Calculated properties

r2SCAN predicts that V$_{In}$ (q = 0) (site 1 of 2) in Y$_{3}$Sc$_{2}$In$_{3}$N$_{8}$ in C2/m (32-atom simulation cell) has a mean outward NN displacement Δr around the defect of 0.126 Å and a largest displacement magnitude among host-lattice atoms of 0.141 Å.
r2SCAN gives V$_{Si}$ (q = 0) (next to 6 Hf and 3 Pd) in HfPdSi in P2$_{1}$/m (36-atom simulation cell) a mean outward NN displacement Δr around the defect of -0.061 Å and a largest displacement magnitude among host-lattice atoms of 0.152 Å.
r2SCAN predicts that V$_{Ni}$ (q = 0) in MnNi$_{2}$Zn in P4/mmm (32-atom simulation cell) has a mean outward NN displacement Δr around the defect of -0.018 Å and a largest displacement magnitude among host-lattice atoms of 0.066 Å.
r2SCAN predicts that Mg$_{Sc}$ (q = 0) in MgSc$_{2}$InN in P4/mmm (30-atom simulation cell) has a mean outward NN displacement Δr around the defect of 0.024 Å and a largest displacement magnitude among host-lattice atoms of 0.040 Å.